Simulation summary

Q: What does ωB97M-V//ωB97X-D3(BJ) give for the gas-phase dissociation InMe2(OPh)⁺ → InMe2⁺ + OPh (remark: not checked against measurements)?
A: The reaction energy for dissociation at 0 K is 1.58 eV.

Q: What does ωB97M-V//ωB97X-D3(BJ) give for Cl⁺ elimination from InCl2(NH3)⁺ in vacuum to yield InCl(NH3) (remark: not checked against measurements)?
A: The reaction energy for dissociation at 0 K is 8.35 eV.

Q: What does ωB97M-V//ωB97X-D3(BJ) give for the reaction RuF⁺(g) → Ru⁺(g) + F(g) (remark: not checked against measurements; includes a large, rough spin-orbit shift; an atom's spin-orbit lowering may be too small)?
A: The reaction energy for dissociation at 0 K is 3.12 eV.

Q: What does ωB97M-V//ωB97X-D3(BJ) give for the gas-phase dissociation CHF2CF2⁺ → CHF2CF + F⁺ (parent molecule: 1,1,2,2-tetrafluoroethyl radical) (remark: not checked against measurements)?
A: The reaction energy for dissociation at 0 K is 13.36 eV.

Task: estimate the ωB97M-V//ωB97X-D3(BJ) result for the gas-phase dissociation SnMe2Br⁺ → SnMeBr⁺ + CH3 (remark: not checked against measurements).
Answer: reaction energy for dissociation at 0 K 2.92 eV

Q: What does ωB97M-V//ωB97X-D3(BJ) give for the reaction WCl4(OH)⁺(g) → WCl4⁺(g) + OH(g) (remark: not checked against measurements)?
A: The reaction energy for dissociation at 0 K is 3.15 eV.

Task: estimate the ωB97M-V//ωB97X-D3(BJ) result for the gas-phase dissociation SiFCl2Br⁺ → SiCl2Br⁺ + F (remark: not checked against measurements).
Answer: reaction energy for dissociation at 0 K 3.23 eV

Task: estimate the ωB97M-V//ωB97X-D3(BJ) result for the gas-phase dissociation SiF2(OtBu)⁺ → SiF2 + OtBu⁺ (rearranged) (remark: not checked against measurements).
Answer: reaction energy for dissociation at 0 K 1.24 eV

Q: What does ωB97M-V//ωB97X-D3(BJ) give for Br⁺ elimination from TiCl2Br⁺ in vacuum to yield TiCl2 (remark: not checked against measurements; unsure, as CCSD(T) disagrees)?
A: The reaction energy for dissociation at 0 K is 6.24 eV.

Q: What does ωB97M-V//ωB97X-D3(BJ) give for the gas-phase dissociation Nb(NtBu)H⁻ → NbH⁻ + NtBu (remark: not checked against measurements; a ground state's spin is unsure)?
A: The reaction energy for dissociation at 0 K is 5.36 eV.

Task: estimate the ωB97M-V//ωB97X-D3(BJ) result for anion dissociation (AsFCl⁻ → AsCl + F⁻, gas phase) (remark: not checked against measurements).
Answer: reaction energy for dissociation at 0 K 2.52 eV

Q: What does ωB97M-V//ωB97X-D3(BJ) give for the gas-phase dissociation RuCpCl(CO)2⁻ → RuCp(CO)2 + Cl⁻ (remark: not checked against measurements)?
A: The reaction energy for dissociation at 0 K is 0.87 eV.

Q: What does ωB97M-V//ωB97X-D3(BJ) give for the gas-phase dissociation In(vinyl)3⁺ → In(vinyl)2 + C2H3⁺ (remark: not checked against measurements)?
A: The reaction energy for dissociation at 0 K is 3.30 eV.

Task: estimate the ωB97M-V//ωB97X-D3(BJ) result for the reaction Ir(C2H4)(CO)⁺(g) → Ir(CO)⁺(g) + C2H4(g) (remark: not checked against measurements).
Answer: reaction energy for dissociation at 0 K 2.32 eV

Q: What does ωB97M-V//ωB97X-D3(BJ) give for gas-phase bond cleavage of the AuBr cation yielding Au + Br⁺ (remark: not checked against measurements; includes a large, rough spin-orbit shift)?
A: The reaction energy for dissociation at 0 K is 4.59 eV.

Q: What does ωB97M-V//ωB97X-D3(BJ) give for the gas-phase dissociation Ru(allyl)2(CO)2⁺ → Ru(allyl)(CO)2 + allyl⁺ (remark: not checked against measurements)?
A: The reaction energy for dissociation at 0 K is 2.88 eV.